Calculated properties

When a (103)-oriented Ga$_{3}$Co$_{2}$Mn surface (P4/mmm, #123) is calculated with DFT-r2SCAN, the r2SCAN E$_{ad}$(H$_{2}$O) is -0.40 eV, the r2SCAN E$_{ad}$(NH$_{3}$) is -0.72 eV and the r²SCAN relative adsorption energy ΔΔE_ads(H$_{2}$O − NH$_{3}$) is 0.322 eV.
When the (112) surface of LiCu3 (I4/mmm) is calculated with DFT-r2SCAN, the r2SCAN E$_{ad}$(H$_{2}$O) is -0.63 eV, the r2SCAN E$_{ad}$(NH$_{3}$) is -0.68 eV and the r²SCAN relative adsorption energy ΔΔE_ads(H$_{2}$O − NH$_{3}$) is 0.047 eV.